crystal  space group  system  theory  remark  formation energy [eV]
Ga2Y  P6/mmm, No. 191  neutral vacant Y site (VY), 24-atom supercell, Y-rich conditions  DFT-LDA  doubtful: it includes the strain energy of another functional's geometry  4.1
TaNb3N4  Pmm2  neutral Nb vacancy (site 1 of 3), 32-atom cell, from the pure elements  MACE-MPA-0 (machine-learned potential)  -  2.4
Mg2GaVP4  I-4  neutral V-on-Mg antisite (site 1 of 2), 32-atom cell, from the pure elements  r2SCAN+D3(BJ)-ATM  doubtful: it includes the strain energy of another functional's geometry  1.1
FeCoB2  Pmn21  neutral Co-on-Fe antisite, 32-atom cell, from the pure elements  DFT (PBEsol)  -  0.0
MoW2C3  P-6m2, No. 187  neutral vacant C site (VC) (next to 3 Mo and 3 W), 24 atoms per supercell, pure elements as reference  LAK  doubtful: it includes the strain energy of another functional's geometry  2.6
Sn2AlLiO6  R3, No. 146  neutral Li on the Sn site (LiSn) (site 1 of 2), 40 atoms per supercell, pure elements as reference  PET-OMat-S (machine-learned potential)  -  4.6
Al2Mo3TiC2  P3m1, No. 156  neutral Al on the Mo site (AlMo) (site 2 of 3), 32 atoms per supercell, pure elements as reference  DFT (PBE)  doubtful: it includes the strain energy of another functional's geometry  1.0
SnSiO4  Cmmm  neutral Si vacancy, under +2% of biaxial strain in the (001) plane ({001} on the underlying tetragonal axes), 24-atom cell, from the pure elements  r2SCAN meta-GGA  doubtful: it includes the strain energy of another functional's geometry  14.0